Simulation summary

When BaMnFe<sub>4</sub>O<sub>8</sub> (P-62m) is calculated with r²SCAN+U, the ρ is 4.89 g/cc and the energy relative to competing phases is 53 meV/atom.
When Fe2F7 (P21) is calculated with r²SCAN+U, the ρ is 3.56 g/cc and the energy relative to competing phases is 68 meV/atom.
We ran r2SCAN on NaGaTe2 (C2/c) and found that its ρ is 4.72 g/cc and its cohesive energy E<sub>c</sub> is 2.83 eV atom⁻¹.
We ran r2SCAN on BaCdAu<sub>2</sub>(CN)<sub>6</sub> (P1) and found that its ρ is 3.81 g/cc, its energy relative to competing phases is 322 meV/atom and its cohesive energy E<sub>c</sub> is 5.22 eV atom⁻¹.
When Li<sub>4</sub>YScSi<sub>4</sub> (P4/mmm) is calculated with PBE, the ρ is 2.64 g/cc, the energy relative to competing phases is 64 meV/atom, the cohesive energy E<sub>c</sub> is 3.75 eV atom⁻¹ and the DOS(E<sub>F</sub>) is 0.29 per eV per atom.
We ran r²SCAN+rVV10 on Na<sub>2</sub>BiSb (P2<sub>1</sub>2<sub>1</sub>2<sub>1</sub>) and found that its ρ is 5.05 g/cc, its energy relative to competing phases is 25 meV/atom and its cohesive energy E<sub>c</sub> is 2.29 eV atom⁻¹.
We ran r2SCAN on K<sub>2</sub>MgV<sub>2</sub>O<sub>7</sub> (P4<sub>2</sub>/mnm) and found that its ρ is 2.64 g/cc, its energy relative to competing phases is -3 meV/atom and its cohesive energy E<sub>c</sub> is 5.36 eV atom⁻¹.
When CsBaLuI<sub>6</sub> (P-31c) is calculated with PBE, the ρ is 3.88 g/cc, the energy relative to competing phases is 16 meV/atom and the cohesive energy E<sub>c</sub> is 3.19 eV atom⁻¹.
We ran r2SCAN on potassium oxide (Pnma) and found that its ρ is 2.64 g/cc and its cohesive energy E<sub>c</sub> is 2.65 eV atom⁻¹. As measured, K2O (Fm-3m) has a cohesive energy of 791 kJ/mol (atomization energy of the solid, per formula unit). As measured, K2O (cubic, Fm-3m) has a density of 2.32 g/cm³ (293 K, listed as specific gravity).
When NdCuSb<sub>2</sub> (P4/nmm) is calculated with r²SCAN+rVV10, the ρ is 7.87 g/cc, the energy relative to competing phases is -8 meV/atom and the DOS(E<sub>F</sub>) is 0.29 per eV per atom.
When NH<sub>4</sub>FeF<sub>4</sub> (I-4c2) is calculated with r²SCAN+rVV10, the ρ is 2.80 g/cc, the energy relative to competing phases is -32 meV/atom and the cohesive energy E<sub>c</sub> is 3.92 eV atom⁻¹.
We ran r²SCAN+U on Cs<sub>2</sub>KNiF<sub>6</sub> (I4/mmm) and found that its ρ is 4.46 g/cc and its energy relative to competing phases is -26 meV/atom.
We ran r²SCAN+U on NiPtO<sub>3</sub> (Cmmm) and found that its ρ is 9.51 g/cc and its energy relative to competing phases is 32 meV/atom.
We ran r2SCAN on La<sub>3</sub>Ni<sub>4</sub>Ge<sub>4</sub> (Immm) and found that its ρ is 7.36 g/cc, its energy relative to competing phases is -3 meV/atom, its cohesive energy E<sub>c</sub> is 4.91 eV atom⁻¹ and its DOS(E<sub>F</sub>) is 0.76 per eV per atom.
When YCuZnP<sub>2</sub> (P3m1) is calculated with PBE, the ρ is 5.18 g/cc, the energy relative to competing phases is -29 meV/atom, the cohesive energy E<sub>c</sub> is 3.96 eV atom⁻¹ and the DOS(E<sub>F</sub>) is 0.01 per eV per atom.
We ran r²SCAN+U on lithium manganese(III) oxide (P-42<sub>1</sub>m) and found that its ρ is 4.18 g/cc and its energy relative to competing phases is 55 meV/atom. As measured, LiMnO2 (orthorhombic, Pmmn) has a density of 4.2 g/cm³.
When Fe<sub>2</sub>AlGe (Fm-3m) is calculated with r2SCAN, the ρ is 7.49 g/cc, the cohesive energy E<sub>c</sub> is 4.17 eV atom⁻¹ and the DOS(E<sub>F</sub>) is 0.56 per eV per atom.
We ran r²SCAN+rVV10 on RbTlTe<sub>2</sub> (I4/mcm) and found that its ρ is 6.22 g/cc and its cohesive energy E<sub>c</sub> is 2.72 eV atom⁻¹.
When Ho<sub>4</sub>Tl<sub>3</sub> (I-43d) is calculated with PBE, the ρ is 10.50 g/cc, the energy relative to competing phases is 94 meV/atom and the DOS(E<sub>F</sub>) is 1.44 per eV per atom.
We ran r2SCAN on Ba<sub>2</sub>C<sub>2</sub>O (P-3m1) and found that its ρ is 4.81 g/cc, its energy relative to competing phases is 142 meV/atom and its cohesive energy E<sub>c</sub> is 5.47 eV atom⁻¹.
We ran r2SCAN on TmIr<sub>2</sub>Zn<sub>4</sub> (P4<sub>2</sub>/mnm) and found that its ρ is 11.93 g/cc, its energy relative to competing phases is 56 meV/atom and its DOS(E<sub>F</sub>) is 0.45 per eV per atom.
When CoPt3 (Pm-3m) is calculated with r2SCAN, the ρ is 18.44 g/cc, the energy relative to competing phases is -10 meV/atom, the cohesive energy E<sub>c</sub> is 5.58 eV atom⁻¹ and the DOS(E<sub>F</sub>) is 0.79 per eV per atom.
When KSr3NbO6 (R-3c) is calculated with r2SCAN, the ρ is 4.84 g/cc, the energy relative to competing phases is 28 meV/atom and the cohesive energy E<sub>c</sub> is 5.60 eV atom⁻¹.
We ran r²SCAN+rVV10 on BaMoO<sub>3</sub>Br<sub>2</sub> (P3m1) and found that its ρ is 3.76 g/cc, its energy relative to competing phases is 169 meV/atom and its cohesive energy E<sub>c</sub> is 4.94 eV atom⁻¹.
When MnAu<sub>3</sub> (Pmmn) is calculated with r2SCAN, the ρ is 15.81 g/cc, the energy relative to competing phases is 10 meV/atom, the cohesive energy E<sub>c</sub> is 3.60 eV atom⁻¹ and the DOS(E<sub>F</sub>) is 0.36 per eV per atom.
When Cs2AuAlAs2 (P4_2/m) is calculated with r2SCAN, the ρ is 5.36 g/cc, the energy relative to competing phases is -4 meV/atom and the cohesive energy E<sub>c</sub> is 3.02 eV atom⁻¹.
When MoNiP<sub>2</sub> (P6<sub>3</sub>/mmc) is calculated with r2SCAN, the ρ is 6.72 g/cc, the energy relative to competing phases is -31 meV/atom, the cohesive energy E<sub>c</sub> is 4.89 eV atom⁻¹ and the DOS(E<sub>F</sub>) is 0.26 per eV per atom.
When MnHg<sub>4</sub> (C2/m) is calculated with r2SCAN, the ρ is 12.54 g/cc, the energy relative to competing phases is 82 meV/atom, the cohesive energy E<sub>c</sub> is 0.93 eV atom⁻¹ and the DOS(E<sub>F</sub>) is 0.40 per eV per atom.
When CuGa<sub>2</sub>Se<sub>3</sub>Br (Cm) is calculated with r²SCAN+rVV10, the ρ is 5.12 g/cc, the energy relative to competing phases is 25 meV/atom and the cohesive energy E<sub>c</sub> is 3.48 eV atom⁻¹.
When lithium orthothiostannate (I4<sub>1</sub>/amd) is calculated with r2SCAN, the ρ is 2.62 g/cc and the cohesive energy E<sub>c</sub> is 3.50 eV atom⁻¹. Experimentally, Li4SnS4 (orthorhombic, Pnma) has a density of 2.552 g/cm³ (X-ray density).
When monoclinic gallium(III) selenide is calculated with r²SCAN+rVV10, the ρ is 5.08 g/cc, the energy relative to competing phases is -25 meV/atom and the cohesive energy E<sub>c</sub> is 3.53 eV atom⁻¹. Experiment gives Ga2Se3 (phase not stated) a cohesive energy of 3.37 eV per atom (heats of formation).
When Rb2Ti2O5 (C2/m) is calculated with r²SCAN+rVV10, the ρ is 3.92 g/cc, the energy relative to competing phases is -2 meV/atom and the cohesive energy E<sub>c</sub> is 5.81 eV atom⁻¹.